First-principles data

W(NtBu)2(NMe2)2 adsorbed on bare Ru(0001), molecular adsorption, coverage 0.63 nm⁻² by rev-vdW-DF2 (remark: partly dissociated, with a bond stretched by over 18%; at best metastable, as a reacted form is lower in r2SCAN+rVV10) → shortest W_ads–Ru_surf bond distance 2.37 Å